Q: What does rev-vdW-DF2 give for MoO₂(acac)2 on Mo(110) with 14.3 Al/nm² preadsorbed (1.75 nm² cell, acac: acetylacetonate)?
A: The Mo–C bond length in the adsorbate is 2.15 angstrom.

Task: estimate the HISS + one-dimensional multiphonon theory with HSE06 coupling result for the Mn_{Si} defect in 3C-CSi [#216] (spin magnetic moments of 2 and 3 μB in charge states +1 and 0, respectively) (remark: other routes probably dominate; such values missed their lab check badly, and real capture can be far faster).
Answer: direct non-radiative multiphonon capture cross-section for holes at 300 K, defect initially in charge state 0 2.1e-19 cm²

Q: What does r²SCAN+rVV10 give for wurtzite ZnO with Hf on 2.08% of the cation sites and compensating vacancies on 2.08% of the cation sites (stress-free, one quasi-random Zn46HfO48 cell, lowest unconstrained path found for polarization reversal in 48 formula units) (remark: not checked against measurements)?
A: The barrier height for polarization switching is 56.3 meV per formula unit.

Q: What does HISS give for the Ge dangling bond backed by Si_2Ge, with added H, in the interface region of SiO₂ on a strain-relaxed Si₀.₅Ge₀.₅(001) substrate (at a depth of 0.6 Å in the Si₀.₅Ge₀.₅ from interface 2) (remark: one site in one model; a lower structure may be missing; the same calculation in HSE06 missed its lab check)?
A: The defect passivation energy with a reservoir of H₂ molecules and a mid-gap Fermi level in Si₀.₅Ge₀.₅ (negative for an exothermic reaction) is -0.98 eV.

Q: What does HSE06 give for Ga substituting for Hf near the a-HfO₂/a-InGa₃Zn₂O₈ interface (z = 0.8 Å into a-HfO₂ (z = 0 at interface 2), bonding neighbors: 6 O) (remark: one site in one model; involves a charge at which the stack's own anions bond to each other; this method missed its lab check)?
A: The thermodynamic transition level ε(+1/-1) relative to the valence band maximum of amorphous InGa₃Zn₂O₈ is 1.27 eV, the E_C − E_t (+1/-1, a-InGa₃Zn₂O₈) is 1.59 eV, the thermodynamic transition level ε(+1/-1) relative to the valence band maximum of amorphous HfO₂ is 1.20 eV and the E_C − E_t (+1/-1, a-HfO₂) is 4.35 eV.

Q: What does HSE06 on r²SCAN geometries give for an O atom (bonded to 1 In and 2 Ga; 2.72 Å from the defect) at interstitial H (charge -1; as H on metal; nearest metals Ga at 1.6 Å, In at 1.9 Å, Ga at 2.9 Å, In at 3.3 Å and Ga at 3.4 Å) in amorphous In-Ga-Zn-O (In:Ga:Zn = 2:3:1) (remark: such values missed their lab check; a learned potential made the glass; usually not the lowest form at this charge; includes a lasting rearrangement of the glass)?
A: The NQCC C_Q for ¹⁷O is -3.31 MHz.

Q: What does LDA give for zinc blende AlN with B on 8.33% of the cation sites and Y on 8.33% of the cation sites (stress-free, one quasi-random Al40B4Y4N48 cell) (remark: not checked against measurements)?
A: The energy relative to the wurtzite phase is 46.3 meV per formula unit.

Q: What does r²SCAN ΔSCF on r²SCAN+rVV10 geometries give for a C atom (in C16H36MgN4; bonded to 3 H and C; C-C 1.52 Å; one of 8 alike) of reacted bis(N,N'-diisopropylacetamidinato)magnesium (turned into C16H36MgN4 (with H2 from the slab, on O)) on α-cristobalite SiO₂(101) surface with 4.9 single silanol groups per nm² (adsorbed at a surface density of 0.61 × 10¹⁴ per cm²) (remark: not checked against measurements; other products may be lower)?
A: The core-level C 1s binding-energy shift (relative to C bonded to 3 H and C in gaseous Mg(iPr-amd)2, a mean over 8 such atoms) is 0.54 eV, the initial-state part of the C 1s shift (relative to C bonded to 3 H and C in gaseous Mg(iPr-amd)2, a mean over 8 such atoms) is 1.27 eV and the final-state (screening) part of the C 1s shift (relative to C bonded to 3 H and C in gaseous Mg(iPr-amd)2, a mean over 8 such atoms) is -0.73 eV.

Q: What does PBE0-D3(BJ)//ωB97X-D3(BJ) give for the gas-phase protolysis SnCl4 + CH3C(O)OH → Sn(CH3C(O)O)Cl3 + HCl (remark: the same calculation in ωB97M-V missed its lab check on activation energies)?
A: The activation enthalpy at 298 K relative to the separated reactants on the singlet surface is 38.9 kJ mol⁻¹.

Q: What does HSE06 ΔSCF on r²SCAN+rVV10 geometries give for a Cl atom (bonded to Ta; one of 5 alike) of intact adsorbed TaCl5 on silicon (100) surface (2×1) whose dimers each carry one hydrogen atom and one NH₂ group, with all the groups on the same side of the row (adsorbed at a surface density of 0.85 × 10¹⁴ per cm²) (remark: its lab check passed, but had no case like this; less sure, as electrons probably drifted into a level that the hole pulls down)?
A: The E_B(Cl 2p3/2) (adsorbate-free surface E_vac = 0, calibrated to one experimental line) is 203.45 eV.

Task: estimate the HSE06 ΔSCF result for a Ga atom (bonded to 4 N at 1.89 to 2.33 Å and 1 H at 1.94 Å; bonded to the added H; 4.3 Å into the Al0.25Ga0.75N from the interface at the N face (000-1) of GaN) at interstitial H (charge +1; 2.3 Å into the Al0.25Ga0.75N from the interface at the N face (000-1) of GaN) in a stack of Al₀.₂₅Ga₀.₇₅N coherently grown on (0001)-oriented GaN (remark: atoms' shifts narrowly missed their lab check; one small model of the interface; the alloy is an ordered stand-in).
Answer: Ga 2p CLS vs. the same atom with the defect absent 1.13 eV

Q: What does r²SCAN molecular dynamics give for the recoil ejection of NH3 from the surface of β-Si₃N₄(0001) with surface densities of 6.0 nm⁻² NH₂ and 6.0 nm⁻² NH, further modified by 1.3 nm⁻² of added HF (E_recoil = 0.4487 eV applied to NH₃ as a whole along the outward surface normal, no covalent bond to the surface, N 0.64 Å below the topmost atom, 1.50 nm² surface cell, 0 K, one trajectory) (remark: may be off, as the trajectory didn't conserve energy well)?
A: The greatest atomic displacement in the substrate at the instant the recoiling NH₃ escapes is 0.19 angstrom.

Q: What does r²SCAN + transition-state theory with a kT/h prefactor give for a Ga DB (As_2O back-bonded) near Al₂O₃/In₀.₅Ga₀.₅As(001) with cation termination (0.5 Å into the In0.5Ga0.5As from interface 1, the upper cation-terminated (001) face of In0.5Ga0.5As against Al2O3, total charge 0, reaction: among the atoms of Ga• + HCl, a step that breaks As-In, In-O, O-Al and Cl-H and forms In-O, In-Cl, Ga-H and Al-O) (remark: one path at one site in one model; a more direct path may be much lower; an end point may not be fully relaxed; not checked against measurements)?
A: The log10 k_r (s⁻¹, ZPE-corrected, T = 125 °C) is 7.3 and the log10 k_r (s⁻¹, ZPE-corrected, T = 400 °C) is 9.8.

Task: estimate the r²SCAN with a full core hole result for an O atom (neighbours Zn at 1.92 Å (which has 4 O), Zn at 1.96 Å (4 O), Zn at 2.04 Å (5 O), Zn at 2.07 Å (4 O)) in non-crystalline Ga-Zn oxide of metal composition Ga:Zn = 1:5 (sample 3, generated by quenching, no defect introduced, smeared by 1 eV, energy axis anchored to the peak position measured for ZnO) (remark: not checked against measurements; a learned potential made the glass).
Answer: O K-edge XAS peak cross-section (1st of 2 peaks) 1.05 Mb and maximum cross-section σ_max of O K-edge absorption peak 2 of 2 0.40 Mb

Q: What does RPBE on rescaled r²SCAN geometries give for the In-Ni complex formed by replacing two Ag atoms with one In and one Ni in Ag [#225] (cell with 108 lattice sites, actual separation 2.76 Å, nominal site separation 2.90 Å, 4 mutual host neighbours) (remark: the same calculation in r2SCAN missed its lab check on indium's pairs in Cu and Ag)?
A: The binding energy (positive for attraction) is 0.080 eV.

Task: estimate the r²SCAN result for the Alᵢ defect in sapphire (Al₂O₃) (spin magnetic moments of 1 and 0 μB in charge states +2 and +1, respectively) (remark: one charge is never the lowest (negative U); such barriers missed their lab check, and real ones can be far lower).
Answer: classical electron trapping barrier from configuration-coordinate potential energy curves, defect charge +2 before capture 0.00 eV, Marcus barrier for electron capture in charge state +2 0.00 eV, classical barrier to hole trapping by the defect in charge state +1, from configuration-coordinate curves 2.34 eV and Marcus barrier for hole capture in charge state +1 2.17 eV